Simulation summary

monoclinic ordered Ga0.375Al0.625As in Cm, #8, under uniaxial strain of +1.5% in the [001] direction by HSE06@PBE => computed band gap 1.71 eV
orthorhombic MnCu2 in Pnma, #62 by DFT (PBEsol) => density 8.557 g/cm³, ⟨dNN⟩ 2.489 Å, unit-cell parameter a 5.132 Å, unit-cell edge length b 3.556 Å, unit-cell parameter c 7.742 Å, mean Cu-site bond distance (CN = 12) 2.557 Å